According to r2SCAN+rVV10, the reaction O-H* + WF6 → O-WF5* + HF (first ligand exchange) on OH/H-terminated AlN(10-10), with one OH per surface Al and one H per surface N (0.93 nm² cell) has a H-F distance at the transition state (a bond that the reaction forms) of 1.04 Å, a W-O distance at the transition state (a bond that the reaction forms) of 1.82 Å, a O-H distance at the transition state (a bond that the reaction breaks) of 1.33 Å, a W-F distance at the transition state (a bond that the reaction breaks) of 2.82 Å and a lower bound on the transition state's imaginary frequency of 56 cm-1.